Computed values

formula	symmetry	case	method	result
barium aluminum titanium oxide BaAl₂TiO₆	R32	at 4.5 gigapascals	PBE	lattice constant a 5.301 Å; lattice constant c 13.34 Å; density 5.143 g/cm³; mean distance to the nearest neighbour 1.931 Å; mean distance from the Ti site to its 3 nearest neighbours 1.911 Å
W₃CrCN₃	P3m1	-	PBEsol	density of states within about 0.2 eV of the Fermi level 0.472 states/eV per atom